Within SevenNet-0 (machine-learned potential), Ir substituting for Zr in AlB2-type ZrB2 (space group P6/mmm) (1 in 8) is found to have a substitution energy E_sub of 3.87 eV.